{"formula": "VMoC", "sg": "P3m1", "case": "+1% isotropic strain within the (11-20) plane", "xc": "DFT-PBE", "perpendicular strain ε_⊥ along the (11-20) normal [%]": -0.493}
{"formula": "GaAlPAs", "sg": "R3m", "case": "-0.5% isotropic strain within the (11-20) plane", "xc": "DFT-PBEsol", "perpendicular strain ε_⊥ along the (11-20) normal [%]": 0.302}
{"formula": "ZrCl3", "sg": "P63/mcm", "case": "+2% biaxial strain in the (11-20) plane", "xc": "PBE+D3(BJ)", "perpendicular strain ε_⊥ along the (11-20) normal [%]": -0.829}
{"formula": "PbSn2SSe2", "sg": "P-3m1", "case": "-2.4% isotropic strain within the (11-20) plane", "xc": "DFT-PBEsol", "perpendicular strain ε_⊥ along the (11-20) normal [%]": 1.893}
{"formula": "Mg2CdZn3Se6", "sg": "P3m1", "case": "-1% isotropic strain within the (11-20) plane", "xc": "DFT-PBEsol", "perpendicular strain ε_⊥ along the (11-20) normal [%]": 1.037}
{"formula": "Cu3TeS3Cl", "sg": "R3m", "case": "+0.5% biaxial strain in the (11-20) plane", "xc": "DFT-PBE", "perpendicular strain ε_⊥ along the (11-20) normal [%]": -0.404}
{"formula": "Tl8C4Te2SeS", "sg": "R3m", "case": "+2% biaxial strain in the (11-20) plane", "xc": "DFT-PBEsol", "perpendicular strain ε_⊥ along the (11-20) normal [%]": -1.458}
{"formula": "GeBiSb3Te7", "sg": "P3m1", "case": "-3% isotropic strain within the (11-20) plane", "xc": "rev-vdW-DF2", "perpendicular strain ε_⊥ along the (11-20) normal [%]": 1.830}
{"formula": "wurtzite zinc oxide", "case": "-1.5% isotropic strain within the (11-20) plane", "xc": "DFT-PBE", "perpendicular strain ε_⊥ along the (11-20) normal [%]": 1.660}
{"formula": "wurtzite GaN", "sg": "P63mc", "case": "+3% biaxial strain in the (11-20) plane", "xc": "DFT-PBEsol", "remark": "doubtful", "perpendicular strain ε_⊥ along the (11-20) normal [%]": -1.685}
{"formula": "ilmenite-type MnNiO3", "case": "-1.6% isotropic strain within the (11-20) plane", "xc": "DFT-PBEsol", "perpendicular strain ε_⊥ along the (11-20) normal [%]": 1.314}
{"formula": "Mn2NiS2Se", "sg": "P3m1", "case": "+2% isotropic strain within the (11-20) plane", "xc": "DFT-PBEsol", "perpendicular strain ε_⊥ along the (11-20) normal [%]": -1.996}
{"formula": "Zn2STe", "sg": "P3m1", "case": "-0.75% biaxial strain in the (11-20) plane", "xc": "DFT-PBEsol", "perpendicular strain ε_⊥ along the (11-20) normal [%]": 0.636}
{"formula": "TaW2Mo3N6", "sg": "P3m1", "case": "+0.75% isotropic strain within the (11-20) plane", "xc": "DFT-PBEsol", "perpendicular strain ε_⊥ along the (11-20) normal [%]": -1.073}
{"formula": "AgInTe2", "sg": "R3m", "case": "+1.6% biaxial strain in the (11-20) plane", "xc": "DFT-PBE", "perpendicular strain ε_⊥ along the (11-20) normal [%]": -1.617}
{"formula": "hcp gold", "case": "-1.6% isotropic strain within the (11-20) plane", "xc": "DFT-PBE", "perpendicular strain ε_⊥ along the (11-20) normal [%]": 2.603}